formula, case, theory, remark, quadrupole coupling C_Q of ⁷¹Ga [MHz], field-gradient asymmetry η
non-crystalline InGaZnO4, "Ga atom (neighbours O at 1.82, 1.84, 1.85 and 1.90 Å; nearest metal Ga at 3.01 Å; 3.55 Å from the defect) at interstitial H (charge +1; as a hydroxyl; nearest metals Ga at 2.4 Å, In at 2.6 Å, Ga at 2.8 Å, Ga at 2.9 Å and Zn at 3.0 Å)", HSE06 on r2SCAN geometries, such values missed their lab check; a learned potential made the glass; includes a lasting rearrangement of the glass, 25.8, 0.32